r2SCAN meta-GGA gives Si3Ge (P-4m2) with Zn on 2.08% of the Si sites (7.5×10²⁰ cm⁻³) (ordered alloy, periodic array of neutral dopants, site beside 2 Si and 2 Ge, at the undoped r2SCAN lattice, site symmetry mm2) (remark: not checked against measurements; another form is close in energy, and other methods may prefer it) a mean nearest-neighbor distance of Zn of 2.394 Å, a shortest nearest-neighbor distance of Zn of 2.361 Å, a longest nearest-neighbor distance of Zn of 2.428 Å, a displacement of Zn from the lattice site of 0.06 Å, a mean nearest-neighbor distance of the replaced atom in the undoped host of 2.379 Å and a mean linear lattice strain if the cell were freed of 0.045 %.